Formula & Symmetry & Case & Theory & Remark & Result \\
\hline
Ba$_{3}$LaRu$_{2}$O$_{9}$ & No. 194 & neutral O self-interstitial (O$_\text{i}$), 30-site supercell, all Δμ = 0 relative to the elemental phases & DFT-PBEsol & doubtful & E$_{f}$ 0.4 eV \\
AgCu6 & Immm & (100) surface, 6.6 Å film & HISS & - & computed E$_{gap}$ 0.0 eV \\
KVS2O8 & R-3 & neutral O vacancy (4-fold site), 36-atom cell & DFT-PBEsol & - & computed largest gap near E$_{F}$ 1.814 eV; computed energy gap between occupied and unoccupied states 0.208 eV \\
IrSn$_{2}$ & No. 225 & Bi on the Sn site (BiSn), sublattice concentration 1/16 & AM05 & doubtful: it includes the strain energy of another functional's geometry & substitution energy 0.6 eV \\
Ca$_{2}$GeS$_{4}$ & No. 70 & - & DFT-r2SCAN & - & reciprocal of the direction-averaged inverse hole effective mass 0.881 m_e \\
Ru$_{2}$B$_{3}$ & No. 194 & Al on the B site (AlB) (6-fold site), sublattice concentration 1/24 & DFT-HSE06 & - & D(E) averaged from about 0.4 eV below to about 0.4 eV above E$_{F}$ 0.163 states/eV per atom \\
Ca$_{2}$AgZn$_{3}$Sn$_{4}$ & No. 21 & Pb on the Sn site (PbSn) (site 2 of 3), sublattice concentration 1/12 & DFT-PBEsol & - & D(E) averaged from about 0.4 eV below to about 0.4 eV above E$_{F}$ 0.250 states/eV per atom \\
Ta$_{2}$CoAl$_{3}$ & No. 166 & Hf on the Ta site (HfTa), sublattice concentration 1/8 & DFT-r2SCAN & - & unit-cell parameter a 5.077 angstrom; unit-cell parameter c 11.86 angstrom; average of the 16 shortest interatomic distances from the doping site 2.982 angstrom; ΔV$_{atom}$/V$_{atom}$ 1.222 % \\
YScPd$_{2}$ & No. 123 & - & DFT-HSE06 & - & D(E) averaged from about 0.2 eV below to about 0.2 eV above E$_{F}$ 0.441 states/eV per atom; average electron speed at the Fermi level 8.280 10⁵ m/s \\
HfV6Sn6 & P6/mmm & (10-11) surface, 8.3 Å film & r2SCAN+rVV10+SOC & - & electron work function 4.5 eV \\
Co6GaAl5 & Cmmm & (010) surface, 18.0 Å film & DFT-r2SCAN & - & surface energy σ 2.4 J/m² \\
MgMn$_{2}$Cl$_{6}$ & No. 12 & neutral Mg vacancy (VMg), supercell of 36 atoms & DFT-HSE06 & not the ground state & computed largest gap near E$_{F}$ 2.199 eV; computed energy gap between occupied and unoccupied states 1.205 eV; total spin magnetic moment of the cell 38 Bohr magnetons; highest spin moment of any atom 4.606 Bohr magnetons \\
ordered MgSb$_{0.5}$As$_{1.5}$ & No. 36 & - & DFT (LDA) & - & median ħω of optical transitions 2.822 eV \\
berndtite (SnS$_{2}$) & No. 164 & Cr on the Sn site (CrSn), sublattice concentration 1/9 & EV93 & doubtful & total spin magnetic moment of the cell 2.073 Bohr magnetons \\
Al$_{4}$Hf$_{2}$ZrC$_{6}$ & No. 166 & neutral antisite Zr on the Hf sublattice (ZrHf), supercell of 52 atoms & DFT-r2SCAN & doubtful & D(E) averaged from about 0.4 eV below to about 0.4 eV above E$_{F}$ 0.120 states/eV per atom \\
Ba3Ge4 & Immm & - & DFT-PBEsol & - & D(E) averaged from about 0.2 eV below to about 0.2 eV above E$_{F}$ 0.558 states/eV per atom \\
Ti2W2N3 & I4/mmm & - & r2SCAN+SOC & - & D(E) averaged from about 0.4 eV below to about 0.4 eV above E$_{F}$ 0.351 states/eV per atom \\
Ag$_{6}$NiRh$_{2}$Au$_{3}$ & No. 65 & - & DFT-r2SCAN & - & D(E) averaged from about 0.4 eV below to about 0.4 eV above E$_{F}$ 0.640 states/eV per atom; spin polarisation of the electronic states near the Fermi level -46.50 %; shear modulus (VRH average) 32.60 GPa; Hill Young's modulus E$_{H}$ 90.50 GPa; highest spin moment of any atom 0.987 Bohr magnetons; mixing energy relative to Ag$_{2}$NiAu and Ag$_{2}$RhAu in the P4/mmm structure 2.911 meV per atom \\
ordered Mg$_{0.75}$Zn$_{0.25}$O & No. 44 & (100) slab, 7.0 Å thick film & PBEsol+D3(BJ)+U & doubtful: it includes the strain energy of another functional's geometry & surface energy σ 1.6 J/m² \\
Ba$_{2}$GeO$_{2}$S$_{2}$ & No. 11 & (010) slab, 12.2 Å thick film & N12 & - & electron affinity (EA) 2.1 eV \\
KCuSe & No. 194 & - & r2SCAN+rVV10 & - & computed E$_{gap}$ 0.6 eV \\
KRbGeI$_{4}$ & No. 63 & - & evGW0@r2SCAN & - & computed E$_{gap}$ 1.3 eV \\
Hf$_{2}$Ti$_{3}$Rh & No. 166 & Co on the Rh site (CoRh), sublattice concentration 1/4 & DFT (LDA) & - & D(E) averaged from about 0.4 eV below to about 0.4 eV above E$_{F}$ 1.214 states/eV per atom \\
CaWO4 & I41/a & - & DFT-HSE06 & - & computed largest gap near E$_{F}$ 5.704 eV; computed energy gap between occupied and unoccupied states 5.704 eV \\
Ni$_{2}$AsSe$_{2}$ & No. 194 & nanosheet, 1 layer thick & SCAN+rVV10 & - & D(E) averaged from about 0.2 eV below to about 0.2 eV above E$_{F}$ 0.448 states/eV per atom \\
Hg$_{3}$Zn$_{3}$S$_{2}$Se$_{4}$ & No. 156 & neutral antisite Hg on the Zn sublattice (HgZn) (site 3 of 3), 48-site supercell, all Δμ = 0 relative to the elemental phases & PET-OMAD-S (machine-learned potential) & - & E$_{f}$ 1.0 eV \\
α-NiMoO$_{4}$ & - & Ir on the Mo site (IrMo) (site 2 of 2), sublattice concentration 1/4 & DFT-PBEsol & doubtful: the moment doesn't fit the electron count, so bands are partly filled on this k-mesh & total spin magnetic moment of the cell 7.667 Bohr magnetons; highest spin moment of any atom 1.505 Bohr magnetons \\
Sc$_{5}$AlN$_{6}$ & No. 65 & neutral Li interstitial defect (Li$_\text{i}$), 24-site supercell, all Δμ = 0 relative to the elemental phases & DFT-PBEsol & - & E$_{f}$ 2.5 eV \\
Sc$_{2}$ZrNi$_{4}$Si$_{4}$ & No. 71 & - & DFT-r2SCAN & - & unit-cell parameter a 3.824 angstrom; lattice parameter b 6.410 angstrom; unit-cell parameter c 12.60 angstrom \\
L12 YPd$_{3}$ & No. 221 & (111) slab, 9.4 Å thick film & DFT (LDA) & - & electron work function 4.4 eV \\
Ir2Cu3Al3 & P3m1 & - & r2SCAN+SOC & - & D(E) averaged from about 0.4 eV below to about 0.4 eV above E$_{F}$ 0.346 states/eV per atom \\
TaRuCo$_{2}$ & No. 139 & neutral Ta vacancy (VTa), supercell of 32 atoms & DFT-HSE06 & - & D(E) averaged from about 0.4 eV below to about 0.4 eV above E$_{F}$ 0.646 states/eV per atom \\